Calculated properties

Task: estimate the HSE12s result for Ti2ZnN (P63/mmc).
Answer: computed band gap 0.00 eV

Q: What does DD-RSH-CAM give for AgMn2InTe4 (I-42m) (-1.5% biaxial strain in the (001) plane)?
A: The computed band gap is 2.12 eV.

Task: estimate the DFT-HSE06 result for MgCu2Ga (C2/m, monoclinic).
Answer: density of states within about 0.4 eV of the Fermi level 0.211 states/eV per atom

Q: What does PET-MAD-S 1.6 (machine-learned potential) give for Rh2GaSi2 (C2/m, monoclinic)?
A: The volume is 14.5 Å³ per atom.

Q: What does DFT-PBEsol give for Si3C (Pmn21)?
A: The density of states within about 0.2 eV of the Fermi level is 0.159 states/eV per atom.

Task: estimate the SevenNet-0 (machine-learned potential) result for BaMgCO3F2 (P63/m).
Answer: elastic constant C44 25.75 GPa, Poisson's ratio (Hill average) 0.317, longitudinal speed of sound in a polycrystal 4.541 km/s, transverse speed of sound in a polycrystal 2.351 km/s and elastic Debye temperature 331.6 K

Q: What does DFT-r2SCAN give for BeMg3SeTeS2 (Cm, monoclinic)?
A: The highest zone-centre vibration of the computed cell is 486.3 cm⁻¹ and the energy of mixing from BeMg3SeTe3 and BeMg3SeS3 in the Cm structure is -28.50 meV/atom.

Q: What does DFT-r2SCAN give for MgZn2O3 (I-4m2)?
A: The volume is 11.8 Å³ per atom.

Task: estimate the AM05 result for Sc2RuIn (P4/mmm, tetragonal) (at 1.5 GPa).
Answer: density of states within about 0.2 eV of the Fermi level 0.357 states/eV per atom and mean Fermi velocity 5.412 10⁵ m/s

Q: What does DFT-r2SCAN give for ZnAlAsSe (R3m)?
A: The computed band gap is 2.00 eV.

Task: estimate the DFT-r2SCAN result for MgZnSeS (P1) (+2.4% biaxial strain in the (001) plane, other dimensions held).
Answer: energy relative to the unstrained cell 10.47 meV/atom and mean in-plane stress, positive in tension 3.001 GPa

Q: What does DFT-PBEsol give for GaGeO3 (P-31m, trigonal)?
A: The elastic constant C33 is 171.6 GPa, the elastic constant C44 is 35.38 GPa, the Poisson's ratio (Hill average) is 0.304, the longitudinal speed of sound in a polycrystal is 6.427 km/s, the transverse speed of sound in a polycrystal is 3.410 km/s and the elastic Debye temperature is 486.4 K.

Task: estimate the DFT-r2SCAN result for Pd5Ag3 (Cmmm, orthorhombic) (-0.8% uniaxial strain along [010]).
Answer: lowest optical phonon at the zone centre (negative if imaginary) 85.59 cm⁻¹

Task: estimate the DFT-PBEsol result for Nb4VCrC2N4 (Cm, monoclinic) (-3% biaxial strain in the (100) plane) (remark: without LO-TO splitting).
Answer: top optical phonon 771 cm⁻¹

Q: What does DFT-HSE06 give for Sr2Ag2AsPO8 (Amm2, orthorhombic) (-1% uniaxial strain along [010])?
A: The computed smallest direct gap is 4.159 eV.

Task: estimate the HISS result for TiWAl (P63/mmc, hexagonal).
Answer: volume 15.3 Å³ per atom